Simulation summary

We ran r2SCAN on HSE06 geometries on the point defect H_{i} in periclase (magnesium monoxide) (charge 0, spin 1/2, about Td symmetry, nucleus: Mg with 6 O at 2.06 to 2.11 Å, 3.51 Å from the atom with the most spin, mean of 12 alike) (remark: this charge is never the stable one) and found that its magnesium-25 quadrupole coupling constant eQV_zz/h is -2.41 MHz and its local spin population from Voronoi analysis is 0.002 electrons.